DFT results

| Formula | System | Method | Remark | Result |
|---|---|---|---|---|
| GaAlAs2 (P-4m2) with Si on 3.12% of the As sites (6.8×10²⁰ cm⁻³) | ordered alloy, periodic array of neutral dopants, at the undoped r2SCAN lattice, no spin-orbit coupling | HSE06 on r2SCAN geometries | this method missed its lab check | calculated change in the band gap on doping (between the host-like band edges) -0.094 eV |
| amorphous SiO2 with 4.1 OH/nm² | band of the antisymmetric N-C stretch of CH3 bonded to N (the higher in wavenumber of 2 such; one mode per cell) at the reacting site after the step O-H* + SiMe2(NMe2)2 → O-SiMe(NMe2)2* + CH4, simulation cell of 1.5 nm² | rev-vdW-DF2 | such values missed their lab check in r2SCAN+rVV10; one small patch, and a learned potential made the glass; the product may have lower forms | harmonic wavenumber 1173 cm-1 |